First-principles data

Q: What does DFT-r2SCAN give for the neutral V_Sn defect (site 2 of 3) in Sn₂Ru₃Sc [P3̄m1, no. 164] (supercell of 36 atoms)?
A: The mean outward shift of the defect site's first shell of neighbours is 0.043 Å and the largest shift of a host atom is 0.098 Å.

Q: What does HSE12s give for the (100) surface of BaPt2Zn2 [I4/mmm] (6.5 Å film) (remark: doubtful: it includes the strain energy of another functional's geometry)?
A: The surface energy is 0.90 J/m².